Crystal	Case	Theory	Remark	Initial-state ΔBE(O 1s) vs. the O mean in the defect-free film [eV]	Initial-state contribution to the O 1s binding energy shift, referenced to the same atom with no defect present [eV]
amorphous In-Zn oxide (In:Zn = 1:1)	O atom (bonded to 4 In; 3.32 Å from the defect) at interstitial H (charge +1; as a hydroxyl; nearest metals Zn at 2.4 Å, In at 2.5 Å, Zn at 2.6 Å, In at 2.7 Å and Zn at 2.7 Å)	r2SCAN meta-GGA	not checked against measurements; a learned potential made the glass; includes a lasting rearrangement of the glass; without the cell's charged background, about 0.2 eV higher per unit of positive charge; with the core hole its sign may differ	-0.06	0.10